- H-covered GaN(0001)-(2×2) surface with N adatoms, reaction GeH4(g) + H* → GeH3* + H2(g) (exchange with a surface group; the molecule's H atom bonds to the surface group's H atom, and the rest of the molecule stays on the surface) at a surface N adatom, 1.05 nm² slab cell: RPBE//r2SCAN+rVV10 (remark: not checked against measurements) activation barrier (from the adsorbed state) 1.72 eV, transition-state energy (relative to the separated reactants) 1.97 eV, reverse barrier (from an intermediate) 2.36 eV, overall barrier (largest rise from any state to a later one, desorption included) 1.97 eV
- periclase (MgO), C atom occupying a Mg lattice site (C$_\text{Mg}$), charge state +2, C relaxed off-center: PBEsol on-site force constant of C (softest direction) 18.8 eV/Å², on-site force constant of C (intermediate direction) 66.2 eV/Å², on-site force constant of C (stiffest direction) 66.2 eV/Å²
- SiOC(CH$_3$)(CHC(CH$_3$)(O))* → acac* + Si* on the Mo(110) surface, acac: acetylacetonate: optB88-vdW//rev-vdW-DF2 (remark: not checked against measurements) reaction energy (each species adsorbed separately) -1.09 eV
- gaseous SiF3, name: silicon trifluoride: r2SCAN-D4//ωB97X-D3(BJ) (remark: this method's mean absolute error is over its lab check's limit) adiabatic electron affinity 2.16 eV
- amorphous SiO$_2$ with 4.1 OH per 100 Å² of surface, reaction [C11H19O2]* + Ru(EtCp)2 → EtCp* + [C11H19O2]Ru(EtCp)* (Ru(EtCp)2 = bis(ethylcyclopentadienyl)ruthenium) at a full inhibitor layer of 2,2,6,6-tetramethyl-3,5-heptanedione (enol) (bound by Hthd + OH* → C11H19O2* + H2O; 1.4 per nm²), less one molecule per cell,, 1.45 nm² surface unit cell, gas-phase pressure of 10 Pa: transition-state theory on HSE06-D3(BJ)//r2SCAN+rVV10 (remark: not checked against measurements; from a constrained structure, not a true saddle; one patch of a glass that a learned potential made; the final products' energy is unknown; the slab has a lower form; with estimated vibrations) log10 of the net rate per site in s⁻¹, ignoring competing reactions (150 °C) -71.3, log10 of the net rate per site in s⁻¹, ignoring competing reactions (250 °C) -57.9, log10 of the net rate per site in s⁻¹, ignoring competing reactions (350 °C) -48.8
- gas-phase reaction AsH2Et → AsH3 + C2H4: r2SCAN-D4//PBE0-D3(BJ) (remark: not checked against measurements) reaction enthalpy at 298 K 102.8 kJ/mol
- monoclinic ZrO$_2$, Cu atom occupying a Zr lattice site (Cu$_\text{Zr}$), charge -3, atom: O with 3 Zr at 2.05 to 2.17 Å, 3.1 Å from the defect: PBEsol ΔSCF on r2SCAN geometries (remark: such values missed their lab check) core-level O 1s binding-energy shift (relative to the same site in the perfect crystal) -1.18 eV, core-level O 1s binding-energy shift (relative to the mean over O's sites in the perfect crystal) -0.95 eV
- an isolated pair of neutral Sr and Lu atoms, lowest electronic state found, classical scattering by the repulsive part of the potential, Sr striking Lu at rest, by laboratory energy: scalar-relativistic r2SCAN (remark: not checked against measurements) nuclear stopping cross section (at 150 eV) 339 eV Å², nuclear stopping cross section (at 450 eV) 641 eV Å², nuclear stopping cross section (at 1501 eV) 1200 eV Å², nuclear stopping cross section (at 4502 eV) 2000 eV Å²
- clean Si(100)-p(2×2) with buckled dimers, Cl atom (bonded to Si, and to Si of the surface) of intact adsorbed SiMe2Cl2, 0.85 nm⁻² coverage: r2SCAN ΔSCF on r2SCAN+rVV10 geometries (remark: not checked against measurements; at best metastable, as a reacted form is lower) core-level Cl 2p3/2 binding-energy shift (relative to Cl bonded to Si in gaseous SiMe2Cl2) -0.29 eV, initial-state part of the Cl 2p3/2 shift (relative to Cl bonded to Si in gaseous SiMe2Cl2) 1.96 eV, final-state (screening) part of the Cl 2p3/2 shift (relative to Cl bonded to Si in gaseous SiMe2Cl2) -2.25 eV
- the gas-phase dissociative ionization e⁻ + SiH2Et2 → SiH2Et + C2H5⁺ + 2 e⁻: r2SCAN-D4//ωB97X-D3(BJ) (remark: not checked against measurements) thermochemical threshold energy at 0 K 11.58 eV
- isolated slab with 8 metal-atom layers built from bulk ferroelectric Pca21 HfO$_2$ in the (111) orientation, polar axis ∥ c, adsorbate-free: r2SCAN+rVV10 (remark: not checked against measurements; the k-mesh can miss a band edge) ionisation energy (polarization's positive face) 3.58 eV, ionisation energy (polarization's negative face) 7.25 eV, electron affinity (polarization's positive face) 2.20 eV, electron affinity (polarization's negative face) 5.87 eV, calculated band gap (counting any surface states) 1.38 eV
- clean W(110) single-crystal surface, ordered monolayer of the phosphonic acid C12H11O3P (R-PO(OH)2 → RPO3H* + ½ H2, R = biphenyl-4-yl), 2-molecule cell, 4.04 molecules/nm²: rev-vdW-DF2 (remark: this kind of calculation missed its lab check; such changes were mostly too negative) change in work function on coating -2.80 eV
- 4H-SiC [#186], pair made of a Si monovacancy and a H interstitial (V$_\text{Si}$–H$_\text{i}$), 4H polytype, charge -1, C3v symmetry, local vibrational mode: the 3rd highest of 3, mostly of atoms other than the defect's H, in a phonon gap: r2SCAN (remark: its lab check passed, but had no case like this; the ground state's spin is unsure) harmonic wavenumber 658 cm-1, harmonic wavenumber (D in place of the defect's H) 651 cm-1, harmonic wavenumber (¹³C in place of ¹²C at a C 1.10 Å from the defect's H) 650 cm-1
- amorphous Al$_2$O$_3$ with 7.2 OH per 100 Å² of surface, reaction OH* + BuCCH → C6H9* + H2O (BuCCH = 1-hexyne), lateral cell area: 1.11 nm²: HSE06-D3(BJ)//r2SCAN+rVV10 (remark: r2SCAN+rVV10 missed its lab check on barriers; includes a surface proton's move; one patch of a glass that a learned potential made; the slab has a lower form) activation barrier (from the adsorbed state) 1.26 eV
- single Co atom on freestanding 1H-WSe$_2$ monolayer with one Se vacancy in the top Se layer: HSE06+rVV10 on r2SCAN+rVV10 geometries (remark: not checked against measurements) barrier to pass through the sheet from where it lands (from above) 3.25 eV, barrier to pass through the sheet from where it lands (from below) 1.37 eV
- InGaZnO$_4$ in the amorphous state, In atom (neighbours O at 2.10, 2.11, 2.18, 2.20 and 2.20 Å; nearest metal Zn at 3.28 Å), undefected host, quenched structure no. 1: r2SCAN ΔSCF (remark: not checked against measurements; a learned potential made the glass) core-level In 3d binding-energy shift (relative to its element's mean in the defect-free film) 0.51 eV
- nitrogen substituted for oxygen at the head-to-tail 90° domain wall on the (011) plane of HfO$_2$ (space group Pca2_1), a twin that exchanges b and c, by the operation (a,c,b), charge -1, defect at (0.25, 0.75, 0.75) of the non-polar parent's cell, 3-fold O site, one defect per 74 Å² of wall: HSE06 on r2SCAN+rVV10 geometries (remark: not checked against measurements; the periodic cell distorts the wall's potential step; uncorrected for its images' field, which can attract the wall) size of its energy difference between the two domains 0.000 eV
- bare Ru(0001), band of the Al-Cl stretch of Cl bonded to Al and Ru (one mode per cell) at the reacting site after the step AlCl3 → AlCl2* + Cl*, 1.0 nm² cell: PBEsol (remark: the product may have lower forms) mean length of the stretching bonds 2.283 Å
- the reaction HCl* + O* → OH* + Cl* on Si-terminated CoSi2(111): r2SCAN+rVV10//rev-vdW-DF2 (remark: the same calculation in rev-vdW-DF2 missed its lab check) activation barrier from the separately adsorbed reactants 0.04 eV
- a-Si$_3$N$_4$ slab terminated by NH$_2$ (4.3 nm⁻²) and NH (4.3 nm⁻²), reaction MoO2Br2 → MoO2Br2* (in which the surface's Si-N bond parts) at a full inhibitor layer of acetic acid (bound by AcOH + NH2* → C2H3O2* + NH3; 4.3 per nm²), less one molecule per cell,, 1.16 nm² surface unit cell, gas-phase pressure of 10 Pa: transition-state theory on optB88-vdW//r2SCAN+rVV10 (remark: not checked against measurements; its edge-sharing tetrahedra may be unusually reactive; one patch of a glass that a learned potential made; the product can fall back, so it assumes a further step that takes 1 s; the slab has a lower form; with estimated vibrations) log10 of the net rate per site in s⁻¹, ignoring competing reactions (250 °C) -1.1, log10 of the net rate per site in s⁻¹, ignoring competing reactions (400 °C) -3.8, log10 of the net rate per site in s⁻¹, ignoring competing reactions (550 °C) -5.6
- gas-phase reaction W(C2Me2)(CO)5 → W(C2Me2)(CO)4 + CO, C2Me2: 2-butyne: ωB97M(2)//PBE0-D3(BJ) (remark: this method missed its lab check) bond dissociation enthalpy at 298 K 81.1 kJ/mol
- Si at the Σ5 (210)[001] symmetric tilt grain boundary in fcc Ir, substituting for Ir, 6.05 solute atoms per nm²: LAK + Landauer transport (remark: the same calculation in r2SCAN missed its lab check on pure metals' clean boundaries; the solute changed the boundary's structure; may not be converged) specific resistance added to the clean boundary's 0.519 fΩ m², specific resistance 1.00 fΩ m², mean electron reflection probability 67.0 %, Landauer conductance per area 0.6676 ×10¹⁵ S/m²
- gas-phase dissociation BMeCl2⁻ → BMeCl⁻ + Cl: ωB97M-V//ωB97X-D3(BJ) (remark: not checked against measurements; the ion is at best metastable) dissociation energy at 0 K 4.56 eV
- amorphous oxide of In and Zn in the atomic ratio 1:3, O atom (bonded to 1 In and 3 Zn; 3.58 Å from the defect) at an O vacancy (charge +2; the missing O was bonded to 2 In and 2 Zn; nearest metals In at 2.1 Å, Zn at 2.6 Å, Zn at 2.6 Å, In at 2.7 Å and Zn at 3.2 Å): HSE06 on r2SCAN geometries (remark: such values missed their lab check; a learned potential made the glass; includes a lasting rearrangement of the glass) quadrupole coupling C_Q of ¹⁷O 1.69 MHz